DFT results

According to HSE06-D3(BJ)//r2SCAN+rVV10, the etch step (*Ge)2(*SiH)Ge• + CH3Cl(g) → (*Ge)2(*SiH)GeCl + CH3(g) (the dangling bond taking Cl from CH3Cl) on H-terminated Si0.5Ge0.5(100)-(2×1) with one H per dimer atom (periodic slab with a lateral area of 1.22 nm²) (remark: its k-points omit Γ, so the gap may be too wide; one random arrangement of the alloy) has a position of the slab's lowest empty electronic level after the step and loss of any gaseous product (vacuum level set to zero) of -3.54 eV.
According to r2SCAN+rVV10, the etch step (*C)3CH + CH3(g) → (*C)3C• + CH4(g) (CH3• taking H) on H-covered diamond(111) at 1 monolayer (H : top C = 1:1) (periodic slab with a lateral area of 0.88 nm²) (remark: its k-points omit Γ, so the gap may be too wide) has a position of the slab's lowest empty electronic level after the step and loss of any gaseous product (vacuum level set to zero) of -1.83 eV.
According to HSE06-D3(BJ)//r2SCAN+rVV10, the reaction NH2(g) + H* → NH3(g) (abstraction by a radical) at a surface C atom on H-terminated 4H-SiC(000-1) (periodic cell with a 0.98 nm² cross section) (remark: its k-points omit Γ, so the gap may be too wide) has a slab ε_LUMO referenced to the vacuum level (after the step, any evolved gas removed) of -2.70 eV.
At the HSE06-D3(BJ)//r2SCAN+rVV10 level, the reaction O-SiH2(NMe2)* + H2O → O-SiH2(OH)* + HNMe2 (co-reactant's ligand exchange; following O-H* + SiH2(NMe2)2 → O-SiH2(NMe2)* + HNMe2; the grafted Si is bonded to one O of the surface) on α-cristobalite SiO2(101) surface with 4.9 single silanol groups/nm² (periodic cell with a 1.63 nm² cross section) shows a slab ε_LUMO referenced to the vacuum level (after the step, any evolved gas removed) of -1.25 eV.